Simulation summary

[HISS] interstitial N atom in the vicinity of the SiO2/Si3N4 interface, 1.2 Å inside a-SiO2 from interface 1, coordinated by 1 N (q = +3) or 3 Si (q = -3) (remark: one site in one model; the defect moves or rebonds away from this site; its depth differs with its charge; the same calculation in HSE06 missed its lab check): (+1/0) charge transition level above the a-Si3N4 VBM = 1.01 eV, (0/-1) charge transition level above the a-Si3N4 VBM = 2.06 eV